With r2SCAN on HSE06 geometries, we obtain for the complex formed by C on the O site and Y on the Zr site (C_O–Y_Zr) in hafnium zirconium oxide HfZrO4 in Pc (polar orthorhombic phase, Hf and Zr in alternate (001) planes, charge 0, spin 1/2, on the O site with 2 Hf and 1 Zr at a mean 2.11 Å, about C1 symmetry, nucleus: O with 1 Zr at 2.00 Å, 1 Hf at 2.05 Å and 1 Y at 2.28 Å, 2.81 Å from the atom with the most spin) (remark: this charge is never the stable one) a ¹⁷O CQ of -1.10 MHz and an integrated spin magnetization in the atom's Voronoi volume of 0.019 electrons.

Calculations on the reaction Me-amd* → CH3CNCH3* + CH3N* on Al-terminated NiAl(100) (Me-amd: N,N'-dimethylacetamidinate) with RPBE//rev-vdW-DF2 (remark: not checked against measurements) yield a ΔEr (each adsorbed species calculated separately) of -0.44 eV.

With r2SCAN with HSE06 band edges, we obtain for Ni at an interstitial site (Ni_i) in cubic magnesium zinc selenide MgZn3Se4 in P-43m (ordered alloy, chemical potentials referenced to the elemental phases) (remark: a lower state may be missing; not checked against measurements) a formation energy with the Fermi level at midgap of 1.72 eV and a most stable charge state with the Fermi level at midgap of 1 e.

Calculations on the reaction TiI4* → TiI3* + I* on Al-terminated Al3Ti(110) precovered with 3.6 CH3CH(CH2)CH3 per nm² (1.4 nm² cell) with harmonic transition-state theory on r2SCAN+rVV10//rev-vdW-DF2 (remark: the same calculation in rev-vdW-DF2 missed its lab check on clean surfaces' barriers; it may split as it lands; may be too fast, as any rise to the separated fragments isn't counted) yield a log10 k_fwd (s⁻¹) at 200 °C of 5.3, a log10 k_fwd (s⁻¹) at 300 °C of 6.6 and a log10 k_fwd (s⁻¹) at 400 °C of 7.5.

With r2SCAN with HSE06 band edges, we obtain for Li on the Y site (Li_Y) in yttrium aluminum garnet (Y3Al5O12) (chemical potentials referenced to the elemental phases) (remark: not checked against measurements) a formation energy with the Fermi level at midgap of 6.63 eV and a most stable charge state with the Fermi level at midgap of -2 e.

Calculations on oxygen vacancy in amorphous In–Ga–Zn–O (In:Ga:Zn = 10:1:1) (mean value over samples) with HSE06 + transition-state theory with r2SCAN prefactors (remark: a learned potential made the glass; not checked against measurements) yield a common logarithm of the defect's diffusion coefficient in cm² s⁻¹, charge state +2, 100 °C of -19.8, a common logarithm of the defect's diffusion coefficient in cm² s⁻¹, charge state +2, 200 °C of -15.9, a common logarithm of the defect's diffusion coefficient in cm² s⁻¹, charge state +2, 300 °C of -13.5 and a common logarithm of the defect's diffusion coefficient in cm² s⁻¹, charge state +2, 400 °C of -11.8.

Calculations on α-quartz SiO2(10-10) with 7.6 vicinal silanols per nm², after adsorbing 0.8 HF per nm² (surface unit cell of 1.31 nm²) with r2SCAN+rVV10 yield a mean Bader charge of added H bonded to 1 O of 0.59 e and an average H–O distance for added H with 1 bonded O neighbours of 0.962 Å.

With ωB97M-V//r2SCAN+rVV10, we obtain for the reaction O-H* + SiH3(NiPr2) → O-SiH3* + HNiPr2 (first ligand exchange) on monoclinic HfO2(-111) surface, hydroxylated to 2.3 terminal OH nm⁻² and 2.3 bridging OH nm⁻², with 2.3 H2O nm⁻² (surface cell area 1.31 nm²) (remark: not checked against measurements; the by-product is still bonded) a ΔE_rxn from the separated reactants to the adsorbed products, prior to desorption of -1.22 eV and a ΔE_des of the gaseous product of 1.01 eV.

With rev-vdW-DF2 with spin-orbit coupling, we obtain for 6L WSe2 (AbA BcB AbA BcB CaC AbA) (stacking order: bottom → top, anions: uppercase) (remark: not checked against measurements) a layer 6 character of the valence-band maximum (bottom layer = 1) of 99 %, an EC − E_vac,top at 0.56 of the Γ→K path of -4.254 eV, a CBM weight on layer 1 from the bottom of 10 %, a CBM weight on layer 2 from the bottom of 21 %, a CBM weight on layer 3 from the bottom of 38 % and a CBM weight on layer 4 from the bottom of 22 %.

With LAK on r2SCAN geometries, we obtain for an O atom (bonded to 1 In, 1 Ga and 1 Zn; 2.69 Å from the defect) at interstitial H (charge +1; as a hydroxyl; nearest metals Zn at 2.5 Å, Zn at 2.5 Å, In at 2.7 Å, In at 2.7 Å and In at 2.7 Å) in amorphous phase of In-Ga-Zn-O with 1:1:2 cation stoichiometry (remark: such values missed their lab check; a learned potential made the glass; includes a lasting rearrangement of the glass) a C_Q (e²qQ/h) of ¹⁷O of 4.06 MHz.

With r2SCAN+rVV10, we obtain for the ligand transfer F* + B(CH3)3 → CH3* + BF(CH3)2, which hands CH3 to a top Al atom (originally bonded to 3 O and 3 F) on surface-fluorinated α-Al2O3(0001), 15.3 F nm⁻² (surface unit cell of 1.37 nm²) (remark: a surface atom is also pulled from its site; the product has a lower form) a bond length of the newly formed C–Al bond in the product state of 1.91 Å.

With optB86b-vdW on r2SCAN geometries, we obtain for Sb impurity in cubic cobalt silicide CoSi2 in Fm-3m (rich limits from the elemental reference phases or the onset of spontaneous vacancy formation, neglecting secondary compound phases) (remark: not checked against measurements; a lower, disordered structure isn't counted; this route is in doubt) an equilibrium activation energy for diffusion by the interstitial mechanism, relative to its most stable site (Co-rich limit) of 4.82 eV and an equilibrium activation energy for diffusion by the interstitial mechanism, relative to its most stable site (Si-rich limit) of 4.15 eV.